Within DFT-r2SCAN, Sr<sub>2</sub>NaSiBr in P4mm, no. 99 (at the lattice parameters of NaSr<sub>2</sub>SiI) is found to have a density of states within about 0.2 eV of the Fermi level of 0.126 states/eV per atom. Within DFT-r2SCAN, PtScMgSi in P6<sub>3</sub>mc, no. 186 (-1.5% uniaxial deformation along [1-100]) is found to have a density of states within about 0.2 eV of the Fermi level of 0.262 states/eV per atom. CuNiGe<sub>2</sub> in Pnnm, no. 58 was studied in DFT-PBE, where its density of states within about 0.2 eV of the Fermi level equals 0.414 states/eV per atom. HfZrTiN3 in P3m1 (+1.5% biaxial strain in the (0001) plane) was studied in PW91, where its density of states within about 0.2 eV of the Fermi level equals 0.363 states/eV per atom. Within DFT-r2SCAN, rutile palladium(IV) oxide is found to have a density of states within about 0.2 eV of the Fermi level of 0.598 states/eV per atom. Within DFT-PBEsol, Pd<sub>5</sub>Ge<sub>2</sub>Si<sub>3</sub> in C2/m, no. 12 (external pressure of 6 GPa) (remark: doubtful: the average over energy may be far from the value at the Fermi level itself, and can even change the other way) is found to have a density of states within about 0.2 eV of the Fermi level of 0.322 states/eV per atom. Within DFT-PBE, ZrHfN<sub>2</sub> in C2/m, no. 12 (sheared by +3.6% between the [100] and [010] axes) is found to have a density of states within about 0.2 eV of the Fermi level of 0.252 states/eV per atom, an energy relative to the unstrained cell of 6.323 meV/atom and a shear stress of 4.740 GPa. A15 HgTi<sub>3</sub> was studied in rSCAN, where its density of states within about 0.2 eV of the Fermi level equals 0.768 states/eV per atom. Zr3CN in R-3 (-0.8% uniaxial strain along [0001]) was studied in r2SCAN+SOC, where its density of states within about 0.2 eV of the Fermi level equals 0.703 states/eV per atom. Within DFT-r2SCAN, AlGaNP in P-6m2, no. 187 (remark: doubtful) is found to have a density of states within about 0.2 eV of the Fermi level of 0.054 states/eV per atom. Ga<sub>4</sub>Cu<sub>3</sub>Ba in P4/mmm, no. 123 was studied in DFT (LDA), where its density of states within about 0.2 eV of the Fermi level equals 0.450 states/eV per atom. Within WC, ditungsten nitride (W<sub>2</sub>N) in R-3m, no. 166 is found to have a density of states within about 0.2 eV of the Fermi level of 0.543 states/eV per atom and a mean Fermi velocity of 4.100 10⁵ m/s. NiCu in P-6m2 was studied in DFT (LDA) (remark: doubtful), where its density of states within about 0.2 eV of the Fermi level equals 1.181 states/eV per atom. ZnPdTi<sub>2</sub> in P4/mmm, no. 123 ((001) in-plane biaxial strain of -1%) was studied in DFT-PBEsol, where its density of states within about 0.2 eV of the Fermi level equals 1.036 states/eV per atom, its mean Fermi velocity equals 2.624 10⁵ m/s, its energy relative to the unstrained cell equals 0.929 meV/atom and its mean in-plane stress, positive in tension equals -1.044 GPa. Within WC, A15 vanadium-gallium is found to have a density of states within about 0.2 eV of the Fermi level of 1.897 states/eV per atom and a largest spin moment on one atom of 0.001 μB. BiThTe in P4/nmm, no. 129 was studied in AM05, where its density of states within about 0.2 eV of the Fermi level equals 0.472 states/eV per atom.